Calculated properties

At the r2SCAN+rVV10 level, the reaction [C7H17NO2Si]H* + Ru(EtCp)2 → [C7H17NO2Si]Ru(EtCp)* + EtCpH (Ru(EtCp)2 = bis(ethylcyclopentadienyl)ruthenium) at a full inhibitor layer of (3-aminopropyl)triethoxysilane (bound by APTES + H* → SiC7H18NO2* + C2H6O; 1.4 per nm²) on a-SiO2 slab with 4.1 surface OH per nm² (supercell area of 1.45 nm²) (remark: an unconfirmed saddle; one patch of a glass that a learned potential made; the slab has a lower form) shows a TS bond length of the reacting H–C pair of 1.23 Å, a TS bond length of the reacting Ru–N pair of 2.09 Å, a TS bond length of the reacting N–H pair of 1.54 Å, a transition-state Ru···C separation, minimum of 5 reacting pairs of 2.10 Å and a longest reacting Ru–C bond distance in the transition-state structure, of 5 of 3.08 Å. At the optB88-vdW//PBE0-D3(BJ) level, the gas-phase reaction ZrF4 → ZrF3 + F (remark: not checked against measurements) shows a reaction enthalpy Δ_rH at T = 298 K of 667.8 kJ mol⁻¹. According to HSE06 on r2SCAN geometries, an O atom (bonded to 4 In; 3.26 Å from the defect) at interstitial H (charge -1; as H on metal; nearest metals In at 1.7 Å, Zn at 2.8 Å, In at 3.1 Å, Ga at 3.2 Å and Ga at 3.2 Å) in a-In–Ga–Zn–O with cation ratio In:Ga:Zn = 3:2:1 (remark: such values missed their lab check; a learned potential made the glass; usually not the lowest form at this charge) has a nuclear quadrupole coupling constant C_Q of ¹⁷O of 1.57 MHz. At the r2SCAN+rVV10 level, polar orthorhombic (Pca21) Hf0.5Zr0.5O2 with Al on 6.25% of the cation sites, Si on 3.12% of the cation sites and compensating vacancies on 1.56% of the O sites (stress-free, one quasi-random Zr15Hf14Al2SiO63 cell, lowest unconstrained path found for polarization reversal in 32 formula units) (remark: the polar phase is strongly distorted) shows a transition-state cell volume normalized per cation site of 33.22 Å^3 and a computed energy gap (at the transition state) of 4.0 eV. At the r2SCAN-D4/SMD//B3LYP-D4 with 12 explicit outer waters level, the aqueous half-reaction [MoF2(OH)3(H2O)]⁻ + H⁺ + e⁻ ⇌ [MoF2(OH)2(H2O)2]⁻ (remark: the method's mean absolute error on like measurements is 0.30 V) shows a standard potential E° vs. SHE of -0.33 V. According to ωB97M-V//ωB97X-D3(BJ), the gas-phase reaction Hf(CH3O)(MeCp)2(CH3) + C6H5OH → Hf(OC6H5)(MeCp)2(CH3) + CH3OH (second reactant: a molecular model of a phenolic hydroxyl; surface modeled: an oxidised carbon mask, or a resist) (remark: not checked against measurements) has an enthalpy barrier at 298 K with respect to the free reactants on the singlet potential energy surface of -8.7 kJ mol⁻¹. At the rev-vdW-DF2 level, an adlayer of atomic C on Al-terminated θ-CuAl2(001) (1.46 nm² cell) (remark: not checked against measurements; the surface itself rearranges; lies above a mixture of thinner and denser layers in rev-vdW-DF2) shows an average formation energy per adsorbate at a coverage of 5.5 nm⁻², relative to gas-phase CH4 and H2 of 1.90 eV. According to r2SCAN+rVV10, HNEtMe adsorbed on bare C54-TiSi2(001) (not dissociated, surface concentration 0.64E14 cm-2) (remark: the thin slab distorts; the surface is metastable, as it has a lower form) has a deformation energy of the surface of 0.11 eV, an energy cost of distorting the adsorbate from its free geometry to its adsorbed geometry of 0.09 eV, an adsorbate-slab interaction energy, excluding deformation energies of -1.65 eV and a nonlocal correlation contribution to the adsorption energy (dispersion) of -0.35 eV. According to DFT-PBEsol, Pca2₁ ZrO2 with 6.25% Y on cation sites, compensated by vacancies on 1.56% of O sites ((001)-oriented film at -1% biaxial strain, single Zr30Y2O63 special quasirandom structure, lowest unconstrained polarization-switching path found for 32 formula units) (remark: not checked against measurements) has a polarization switching barrier of 25.5 meV per formula unit. According to PBEsol on r2SCAN+rVV10 geometries, perovskite SrTiO3 with 4 Ba for Sr in 8 formula units (one quasi-random cell, (001) film clamped to the lattice of SrRuO3, space group P42mc, pseudocubic axes a ≤ b) (remark: this method missed its lab check; for one orientation of the dopants) has an electronic contribution to the permittivity along a of 6.34, an optical dielectric constant along the b axis of 6.34 and an optical permittivity ε_∞ along c of 5.71. At the DD-PBE0 level, N on O's site in amorphous Ga-Zn oxide (Ga:Zn = 5:1) (at an O site originally bonded to Ga at 1.82 Å, Ga at 1.84 Å, Ga at 1.95 Å) (remark: a learned potential made the glass; not checked against measurements, and a related check on crystals missed; a single hole may be bound too weakly; one site in one model; may include the glass's own relaxation) shows a (0/-) thermodynamic transition level below the conduction band edge of 1.72 eV and an acceptor ionization energy (0/-) of 2.93 eV. According to HSE06 on r2SCAN geometries, H-substituted beta-Ga2O3 (C2/m, O-site fraction 1.67%, dopant concentration 9.5×10²⁰ cm⁻³) (uncharged dopants in a regular array, each next to 3 gallium atoms (1 in tetrahedral positions), r2SCAN lattice as before doping, mirror-only site symmetry, SOC ignored) (remark: this method missed its lab check; another form is close in energy, and other methods may prefer it) has a computed ΔE_g (undoped host, same electron density, jellium background) of -0.108 eV, an absorption-edge blueshift for the pristine host with as many added electrons and a uniform compensating background of 0.978 eV, an optical effective mass of the undoped host with the same number of electrons added in a jellium background of 0.404 m_0 and an unscreened free-carrier plasma energy of the undoped crystal with as many electrons and a uniform neutralising background of 1.80 eV. At the DFT (r2SCAN) level, diffusion of Ge through the fcc Cu lattice (remark: this method missed its lab check) shows a Ge–V pair migration energy (Cu sites) of 0.80 eV. According to scalar-relativistic CCSD(T), a pair of neutral Na and Tl atoms in vacuum (lowest electronic state found, unrestricted calculation) (remark: unlike r2SCAN's) has a net number of unpaired electrons at 0.5 Å of 0.00, a net number of unpaired electrons at 1 Å of 4, a net number of unpaired electrons at 2.4 Å of 0.00, a net number of unpaired electrons at 2.6 Å of 0.00 and a net number of unpaired electrons at 2.8 Å of 0.00. According to optB88-vdW//r2SCAN+rVV10, the reaction [C2H5O]* + Ru(tmm)(CO)3 → [C2H5O]Ru(tmm)(CO)2* + CO (Ru(tmm)(CO)3 = tricarbonyl(trimethylenemethane)ruthenium) at a full inhibitor layer of ethanol (bound by EtOH → C2H5O* + ½ H2; 5.9 per nm²), less one molecule per cell, on clean Mo(110) surface (supercell area of 1.54 nm²) (remark: not checked against measurements; a lower path may exist; from a constrained structure, not a true saddle; the reference layer relaxed to a lower form; the top may be a constrained point on the way into the layer) has a transition-state energy relative to the separated reactants of 0.65 eV. At the transition-state theory on HSE06-D3(BJ)//r2SCAN+rVV10 level, the reaction Mo(PhEt)2 → Mo(PhEt)* + PhEt (with further changes of bonds; Mo(PhEt)2 = bis(ethylbenzene)molybdenum) on Si(100)-(2×1):H with one H per dimer atom (surface cell area 1.18 nm², p = 10 Pa) (remark: r2SCAN+rVV10 missed its lab check on sticking probabilities; a lower path may exist; a structure isn't fully relaxed; an electron probably moves on adsorption; crowded by its periodic images; from a constrained structure, not a true saddle; other bonds change too; with estimated vibrations) shows a log10(net TOF / s⁻¹) at 150 °C, without competing reactions of -18.1, a log10(net TOF / s⁻¹) at 250 °C, without competing reactions of -15.0, a log10(net TOF / s⁻¹) at 350 °C, without competing reactions of -12.8 and a log10(net TOF / s⁻¹) at 450 °C, without competing reactions of -11.2. At the LAK on r2SCAN geometries level, an O atom (bonded to 1 In and 2 Ga; 3.67 Å from the defect) at interstitial H (charge -1; as a hydroxyl; nearest metals Ga at 2.4 Å, Zn at 2.7 Å, Ga at 2.8 Å, Zn at 2.8 Å and Zn at 3.0 Å) in amorphous In-Ga-Zn oxide (In:Ga:Zn = 3:1:1) (remark: such values missed their lab check; a learned potential made the glass; it may ionize in a larger cell; metals trap two of the electrons, and in HSE06 such forms are almost never as stable as charge +1; includes a lasting rearrangement of the glass) shows a nuclear quadrupole coupling constant C_Q of ¹⁷O of 4.90 MHz. According to a collision-limit estimate on PBE0-D3(BJ), the gas-phase reaction W(C2H4)(CO)5 → W(C2H4)(CO)4 + CO (remark: not checked against measurements) has a log10 of the upper limit to the high-pressure-limit rate constant (s⁻¹) at 200 °C of 0.2, a log10 of the upper limit to the high-pressure-limit rate constant (s⁻¹) at 300 °C of 3.3 and a log10 of the upper limit to the high-pressure-limit rate constant (s⁻¹) at 400 °C of 5.5. According to RPBE on rescaled rev-vdW-DF2 geometries, B in place of one Sc atom 0.2 Å below the Al/Sc-terminated Al3Sc(111) surface (B relaxes off the site) (remark: the same calculation in rev-vdW-DF2 missed its lab check on pure metals; metastable, as a structure with a displaced host atom lies lower) has a formation energy of substitutional B at the Sc site relative to BH3(g) − 3/2 H2(g) and Sc(s) of 2.34 eV and a segregation energy relative to the equivalent site 4.9 Å below the surface (negative if this site is favored) of -0.53 eV. According to transition-state theory on HSE06-D3(BJ)//r2SCAN+rVV10, the reaction Ru(dmbd)(CO)2* + H2 → RuH(CO)2(dmbd·H)* (and then RuC8H12O2 leaves to the gas) on amorphous HfO2 with 6.7 OH per nm², carrying the product of Ru(dmbd)(CO)3 → Ru(dmbd)(CO)2* + CO (1.19 nm² cell, gas at 10 Pa) (remark: not checked against measurements; one patch of a glass that a learned potential made; the precursor's own reaction is doubtful; the saddle may be that of another motion) has a log10 of the surface reaction rate constant relative to the adsorbed state, k in s⁻¹, T = 250 °C of 4.7. At the ωB97M(2)//PBE0-D3(BJ) level, gaseous [VPh4]2 (remark: a ground state's spin is unsure) shows an E_BS(M_S = 0) − E(S = 1) of 0.2 kJ mol⁻¹. According to r2SCAN+rVV10, the etch step *Al + *OH + HCl(g) + H2O(g) → *Al-Cl + H2O(g) + H2O(g) (HCl turning OH into H2O, with H2O as the proton's relay) on hydroxylated (0001) surface of α-Al2O3 with a bridging OH density of 15.3 nm⁻² (cell area 1.37 nm²) (remark: not checked against measurements; a barrierless path may exist; a higher saddle may lie on the way; a lower path may exist; the saddle covers only a later part of the step; the saddle covers only part of the step; the saddle may be that of another motion) has an E_TS − E_products(ads) of 0.46 eV. According to PBE0-D3(BJ)//ωB97X-D3(BJ), the gas-phase reaction Si(CH3)2(N(CH3)2)2 + HOSiH2OSiH2OH → Si(CH3)2(N(CH3)2)(OSiH2OSiH2OH) + HN(CH3)2 (second reactant: a molecular model of a pair of neighbouring silanols; surface modeled: silica) (remark: not checked against measurements; a proton relay through the neighboring OH wasn't searched, and can be far lower; part of the path wasn't followed, so the barrier may be higher) has an enthalpy barrier at 298 K with respect to the free reactants on the singlet potential energy surface of 21.3 kJ mol⁻¹. According to PBEsol + Landauer transport, the Si-terminated fluorite NiSi2(111) / about 10 Å of melt-quenched TiN / Si-terminated fluorite NiSi2(111) junction (lowest-energy pick from 3 small samples, bottom up, close-packed rows parallel, leads twinned with respect to each other) (remark: the same calculation in r2SCAN missed its lab check on sharp joins of pure metals; a learned potential made the glass) has a Sharvin-corrected specific resistance of 7.53 fΩ m², an electron reflection coefficient R (mean) of 82.4 % and an areal Landauer conductance of 0.1095 ×10¹⁵ S/m².